Calculated properties

| formula | symmetry | case | functional | remark | result |
|---|---|---|---|---|---|
| ε-Ti2N | P42/mnm | - | PBEsol + Boltzmann transport | the same calculation in r2SCAN missed its lab check | ρ<sub>a</sub>(373 K), phonon-limited 42.4 μΩ cm; ρ<sub>c</sub>(373 K), phonon-limited 16.2 μΩ cm; direction-averaged phonon-limited resistivity at 373 K 27.5 μΩ cm |
| amorphous indium gallium zinc oxide with an atomic ratio of In:Ga:Zn = 2:2:1 | - | Ga atom (bonded to 4 O at 1.84 to 1.87 Å), quenched, defect-free, sample ID 7 | LAK on r²SCAN geometries | such values missed their lab check; a learned potential made the glass | ⁷¹Ga quadrupolar coupling constant C_Q -11.8 MHz |
| gaseous SiH2(NEt2)2 | - | name: bis(diethylamino)silane (BDEAS) | binary-encounter-Bethe (BEB) theory on Hartree-Fock orbitals with an ωB97M-V threshold | not checked against measurements | total electron impact ionisation cross-section at 50 eV 27.2 Å²; total electron impact ionisation cross-section at 70 eV 29.1 Å²; total electron impact ionisation cross-section at 100 eV 28.4 Å²; total electron impact ionisation cross-section at 200 eV 22.5 Å²; total electron impact ionisation cross-section at 500 eV 13.1 Å²; total electron impact ionisation cross-section at 1000 eV 7.95 Å² |
| amorphous In-Ga-Zn oxide (In:Ga:Zn = 1:1:2) | - | Ga atom (bonded to 4 O; 3.64 Å from the defect) at interstitial H (charge +1; as a hydroxyl; nearest metals In at 2.5 Å, Zn at 2.5 Å, In at 2.7 Å, In at 2.7 Å and Zn at 2.7 Å) | r2SCAN | not checked against measurements; a learned potential made the glass; without the cell's charged background, about 0.2 eV higher per unit of positive charge; with the core hole its sign may differ | Ga 1s binding energy shift without final-state effects, relative to the Ga average in the defect-free film 0.06 eV; initial-state Ga 1s core-level binding energy shift relative to the same atom in the defect-free structure 0.06 eV |
| 4H-SiC | P6<sub>3</sub>mc, hexagonal | P–F defect pair (PSi–FC), lowest-energy configuration for each charge state | r2SCAN | not checked against measurements | relaxation volume at charge +2, Fermi level at the top of the valence band 4.3 Å^3; relaxation volume of the defect with charge +2, electron chemical potential at the CBM 5.0 Å^3; slope of defect formation energy vs. (001) biaxial tensile strain, charge state +2, Fermi level at VBM -197 meV/%; dE_f/dε for uniaxial stress ∥ [100] (ε > 0 in tension, q = +2, E<sub>F</sub> = E<sub>VBM</sub>, min. over orientations) -138 meV/%; strain coefficient of the formation energy (tension positive) for uniaxial loading along [100] with free lateral relaxation, most positive over orientations, charge +2, Fermi level at E<sub>V</sub> -48 meV/% |
| bare (111)-oriented copper surface | - | N atom (bonded to 2 N, and to Cu of the surface) of intact adsorbed benzotriazole, 1.14 nm⁻² coverage | r²SCAN ΔSCF on r²SCAN+rVV10 geometries | its lab check passed, but had no case like this | binding energy E<sub>b</sub> of the nitrogen 1s level with respect to the Fermi energy after calibration to one experimental line 400.03 eV |
| amorphous gallium-zinc oxide (1:5 Ga:Zn) | - | Ga atom (bonded to 4 O at 1.81 to 1.93 Å), quenched, defect-free, sample ID 2 | r²SCAN with semicore states | such values missed their lab check; a learned potential made the glass | ⁷¹Ga quadrupolar coupling constant C_Q -16.8 MHz |
| Al(CH<sub>3</sub>)<sub>2</sub>Cl* + TaCl<sub>5</sub>* → Al(CH<sub>3</sub>)<sub>2</sub>Cl<sub>2</sub>* + TaCl<sub>4</sub>* on Al<sub>3</sub>Ta(110) (Al termination) | - | - | harmonic transition-state theory on r²SCAN+rVV10//rev-vdW-DF2 | the same calculation in rev-vdW-DF2 missed its lab check on barriers; further bonds break past the saddle | log10 of the site-normalized forward rate constant in s⁻¹ at unit coverages, 200 °C 4.6; log10 of the site-normalized forward rate constant in s⁻¹ at unit coverages, 300 °C 6.1; log10 of the site-normalized forward rate constant in s⁻¹ at unit coverages, 400 °C 7.1 |
| amorphous InGaZnO4 of low density (4.75 g/cm³) | - | Ga atom (with a share of the trapped electrons; neighbours O at 1.94, 1.97 and 1.98 Å; nearest metal Zn at 2.55 Å; 1.5 Å from the defect) at an O vacancy (charge 0; the missing O was bonded to 1 Ga and 2 Zn; nearest metals Ga at 1.5 Å, Zn at 1.7 Å, Zn at 2.8 Å, In at 3.1 Å and Ga at 3.6 Å) | r2SCAN | such values missed their lab check; a learned potential made the glass | ⁷¹Ga quadrupolar coupling constant C_Q -25.5 MHz; asymmetry parameter η of the electric field gradient tensor 0.60 |
| reaction [Ni(C<sub>3</sub>H<sub>4</sub>N<sub>2</sub>)(H<sub>2</sub>O)<sub>5</sub>]²⁺ ⇌ [Ni(C<sub>3</sub>H<sub>4</sub>N<sub>2</sub>)(OH)(H<sub>2</sub>O)<sub>4</sub>]⁺ + H⁺ in aqueous solution | - | ligand, in any protonation state: pyrazole | ωB97M-V/C-PCM//B3LYP-D4 with no outer waters and a literature proton hydration energy | the same calculation in ωB97M-V/SMD missed its lab check | negative base-10 logarithm of the acid dissociation constant at 25 °C 7.1 |
| w-Al<sub>0.75</sub>Sc<sub>0.25</sub>N with 6.25% Hf and 2.08% compensating vacancies on the cation sublattice | - | fully relaxed Al<sub>32</sub>Sc<sub>12</sub>Hf<sub>3</sub>N<sub>48</sub> supercell, one special quasi-random structure | PBEsol | the same calculation in r2SCAN+rVV10 missed its lab check | electromechanical coupling factor kt² 23.8 % |
| diamond cubic Si | Fd-3m | Al on Si's site next to interstitial Cu, charge 0 | r2SCAN | such values missed their lab check; one k-point can split like atoms by about 0.3 eV; the frozen core may make Si's shifts 10 to 20% too large | initial-state Si 2p core-level shift (CLS) in binding energy vs. pristine bulk, mean over 3 atoms 2.3 Å from the defect centre -0.26 eV; initial-state Si 2p core-level shift (CLS) in binding energy vs. pristine bulk, mean over 3 atoms 3.2 Å from the defect centre 0.18 eV; initial-state Si 2p BE shift vs. pristine bulk (one atom, 3.6 Å from defect center) -0.44 eV; initial-state Si 2p core-level shift (CLS) in binding energy vs. pristine bulk, mean over 3 atoms 3.7 Å from the defect centre 0.19 eV; initial-state Si 2p BE shift vs. pristine bulk (one atom, 4.0 Å from defect center) -0.03 eV; initial-state Si 2p core-level shift (CLS) in binding energy vs. pristine bulk, mean over 3 atoms 4.8 Å from the defect centre -0.07 eV |
| SiO<sub>2</sub>/Si(001) interface (model 2) | - | Si dangling bond (backed by three Si, a centre of the Pb family) near the interface, 1.2 Å into the Si from interface 2, total charge 0, reaction: Si-H + H2O → Si-OH + H2 | r2SCAN | one path at one site in one model; a route with other bond changes is lower; only H's modes are counted; not checked against measurements | ZPE correction to the forward barrier (H) -0.151 eV; ΔZPE of the forward barrier for D -0.107 eV; zero-point energy correction to the reverse barrier for hydrogen -0.026 eV; zero-point correction to the reverse barrier with deuterium -0.018 eV; zero-point energy correction to the reaction energy, with hydrogen -0.126 eV; ΔZPE of reaction for D -0.089 eV |
| C adlayer on the Si-terminated TaSi<sub>2</sub>(10-12) surface | - | cell cross-section 1.53 nm^2 | rev-vdW-DF2 | the surface itself rearranges; lies above a mixture of thinner and denser layers in rev-vdW-DF2 | eΦ at an adsorbate coverage of 7.9 per nm² 4.86 eV; average Bader charge per adsorbate at a coverage of 7.9 nm⁻² -2.02 e; eΦ at an adsorbate coverage of 9.8 per nm² 4.74 eV; average Bader charge per adsorbate at a coverage of 9.8 nm⁻² -2.07 e |
| gaseous TaCl4(OEt) | - | name: tetrachloro(ethoxo)tantalum | r²SCAN-D4//ωB97X-D3(BJ) | not checked against measurements | first vertical ionization energy 10.05 eV; IP_ad 9.50 eV; vertical electron affinity 1.59 eV; adiabatic electron affinity 1.87 eV; vertical detachment energy of the anion 2.15 eV |
| alpha-quartz SiO<sub>2</sub> | - | P incorporated on the Si sublattice (PSi), charge 0, spin 1/2, about C2 symmetry, nucleus: Si with 4 O at 1.60 to 1.63 Å, 3.06 Å from the atom with the most spin, mean of 2 alike | PBEsol on HSE06 geometries | this charge is never the stable one; the isotropic part lacks core polarization | ²⁹Si a<sub>iso</sub> -0.34 MHz; silicon-29 dipolar hyperfine coupling constant (A∥ − A<sub>iso</sub>)/2 0.29 MHz |